## V₅Al [Cmmm]
r2SCAN meta-GGA results
average Bader volume of V: 13.7 Å3
average Bader volume of Al: 15.2 Å3

## CaZn₁₁Ge [C2/m]
r2SCAN meta-GGA results
average Bader volume of Ca: 14.0 Å3
average Bader volume of Zn: 15.6 Å3
average Bader volume of Ge: 20.2 Å3

## CaLa₅S₆ [C2/m]
r²SCAN+rVV10 results
average Bader volume of Ca: 13.4 Å3
average Bader volume of La: 22.6 Å3
average Bader volume of S: 28.6 Å3

## CuAsS₂ [Pna2₁]
r2SCAN meta-GGA results
average Bader volume of Cu: 13.4 Å3
average Bader volume of As: 22.1 Å3
average Bader volume of S: 24.6 Å3

## K3Na3MgBr8 [R-3m]
r²SCAN+rVV10 results
average Bader volume of K: 21.5 Å3
average Bader volume of Na: 9.8 Å3
average Bader volume of Mg: 6.2 Å3
average Bader volume of Br: 42.7 Å3

## K₄HfTe₄ [P4₂/nmc]
r²SCAN+rVV10 results
average Bader volume of K: 24.3 Å3
average Bader volume of Hf: 17.2 Å3
average Bader volume of Te: 63.4 Å3

## Y2Cu4InGe3 [P-4m2]
r2SCAN meta-GGA results
average Bader volume of Y: 16.0 Å3
average Bader volume of Cu: 15.4 Å3
average Bader volume of In: 19.9 Å3
average Bader volume of Ge: 20.3 Å3

## SrScCu₁₀ [Pmmm]
r2SCAN meta-GGA results
average Bader volume of Sr: 17.3 Å3
average Bader volume of Sc: 11.8 Å3
average Bader volume of Cu: 14.7 Å3

## Ba3In2As4 [C2/c]
r²SCAN+rVV10 results
average Bader volume of Ba: 29.3 Å3
average Bader volume of In: 23.1 Å3
average Bader volume of As: 38.6 Å3

## GdZn₁₂ [I4/mmm]
r2SCAN meta-GGA results
average Bader volume of Gd: 18.1 Å3
average Bader volume of Zn: 14.9 Å3

## La6GeAs5 [C2/m]
r²SCAN+rVV10 results
average Bader volume of La: 23.3 Å3
average Bader volume of Ge: 36.5 Å3
average Bader volume of As: 35.7 Å3

## LaPtIn [Pnma]
r2SCAN meta-GGA results
average Bader volume of La: 22.1 Å3
average Bader volume of Pt: 28.2 Å3
average Bader volume of In: 21.5 Å3